Computed values

r2SCAN meta-GGA predicts that the (001) surface of Sr2MgWO6 (I4/m) (ending in Sr2O2 over MgWO4 and, on the other side, ending in MgWO4 over Sr2O2) has a surface energy γ̄ (mean of top and bottom surfaces) of 1.33 J m⁻², a filled surface-state level above E_v of 0.83 eV and a mean direction-averaged surface stress (tensile positive) of 1.7 N/m.
r2SCAN meta-GGA gives the point defect v_P^{0} in alpha-ZnP2O6 (P-rich regime) a formation energy E_f of 11.28 eV.